* monoclinic TlBiP₂S₆ [P2₁]: r2SCAN+rVV10 formation energy -0.44 eV/atom
* PbCl2-type ThS₂ [Pnma]: HSEsol formation energy -2.28 eV/atom; vs experiment: formation enthalpy = -2.17 eV/atom (orthorhombic)